First-principles data

When Zr3Ni4Bi4 (P-43m, No. 215) is calculated with HSE06 hybrid DFT, the calculated min. direct gap is 1.19 eV and the calculated band gap including spin-orbit coupling is 0.68 eV.
We ran HSE06 hybrid DFT on Ga2TeSe2 (I41md) and found that its calculated Eg is 2.51 eV.